First-principles data

Calculations on the (110) surface of TaNbW2 [P4/mmm] (11.3 Å film) with LDA yield a work function of 4.91 eV.

Calculations on the (010) surface plane of La4 N2 O3 [C2/m] (5.5 Å film) with SevenNet-0+D3(BJ) (machine-learned potential) yield a surface energy of 1.31 J/m².

Calculations on a neutral vacancy on the Rb sublattice (VRb) (8-fold site) in As3 Rb2 [Fmmm] (30-atom cell, Rb-rich) with HSE06 (remark: doubtful: it includes the strain energy of another functional's geometry) yield an E_f of 1.88 eV.

Calculations on a Fe dopant on a W site (FeW) in scheelite calcium tungstate (12.5% Fe) with r²SCAN+rVV10 yield a total magnetization of the cell of 2 μB and a maximum local spin moment of 1.363 μB.

With LDA, we obtain for a 2D sheet of PuBr3-type neodymium bromide (2 layers) a net magnetic moment μ of 0.75 Bohr magnetons per atom.

Calculations on a La dopant on a W site (LaW) in Al1 O4 W1 [Cmmm] (1 in 4) with r2SCAN yield a ΔE_sub of -2.32 eV.

Calculations on the (0001) surface plane of C2 Nb3 [R-3c] (7.5 Å film) with r2SCAN yield an average nearest-neighbor distance of 2.095 Å, a film thickness measured between the outermost atomic centers of 6.601 Å and a smallest interatomic separation of 2.027 Å.

Calculations on the (001) surface of Au6Ag5Cu [Immm] (18.2 Å film) with r2SCAN yield a near-Fermi-level density of states (DOS, window half-width ≈ 0.2 eV) of 0.301 states/eV per atom.

Calculations on Ti3Au3Zn3AlGa2 [P-1] with PBEsol yield a near-Fermi-level density of states (DOS, window half-width ≈ 0.4 eV) of 0.587 states/eV per atom, a Voigt–Reuss–Hill shear modulus of 62.11 GPa, a Hill-averaged Young's modulus of 161.6 GPa, a highest zone-center phonon frequency of the computed cell of 340.0 1/cm, a mixing energy relative to TiAuZnGa and TiAuZnAl in the Pmmm structure of 0.182 meV atom⁻¹ and a Poisson's ratio (Voigt–Reuss–Hill average) of 0.301.

Calculations on the (010) surface of Pt5NiGe3 [Amm2] (17.3 Å film) with WC yield a work function of 4.96 eV.

Calculations on the (110) surface plane of Al1 Mn1 Rh2 [Fm-3m] (4.2 Å film) with LDA (remark: doubtful) yield a spin polarization near EF of 30.82 %.

With r2SCAN, we obtain for a P dopant on a S site (PS) in As1 S1 Y1 [Pnma] (1 in 16) a calculated highest occupied to lowest unoccupied eigenvalue gap of 0.000 eV.

With HISS, we obtain for a neutral vacancy on the Ca sublattice (VCa) in Ca2 Ge1 Si3 Zn4 [P-4m2] (30-atom cell) a near-Fermi-level density of states (DOS, window half-width ≈ 0.4 eV) of 0.177 states/eV per atom.

Calculations on a Se dopant on a Sb site (SeSb) (next to 3 Al, 1 In and 2 Sb) in Al1 In2 Sb3 [P1] (1 in 18) with PBEsol yield a ΔE_sub of -0.44 eV.

Calculations on a Ta dopant on a Co site (TaCo) in L10 CoPt [P4/mmm] (1 in 16) with HSE06 (remark: doubtful: it includes the strain energy of another functional's geometry) yield a ΔE_sub of -2.41 eV.

Calculations on a Cu dopant on a Pt site (CuPt) in Au1 Pd6 Pt1 [P4/mmm] (1 in 4) with r2SCAN yield a near-Fermi-level density of states (DOS, window half-width ≈ 0.4 eV) of 1.416 states/eV per atom.